GaAs (gallium arsenide) (F-43m), ordered substitutional alloy with Si occupying 1/8 of the Ga sites, neutral Ga7SiAs8 cell of symmetry F-43m, in tension along [111], other stresses relaxed by r2SCAN -> bond distance r_Ga–As (bond with the largest elongation, ε_tensile = 0%) 2.457 Å, bond distance r_Ga–As (bond with the largest elongation, ε_tensile = 1%) 2.471 Å, bond distance r_Ga–As (bond with the largest elongation, ε_tensile = 2.5%) 2.495 Å, bond distance r_Ga–As (bond with the largest elongation, ε_tensile = 5%) 2.540 Å, bond distance r_Ga–As (bond with the largest elongation, ε_tensile = 7.5%) 2.594 Å, bond distance r_Ga–As (bond with the largest elongation, ε_tensile = 10%) 2.655 Å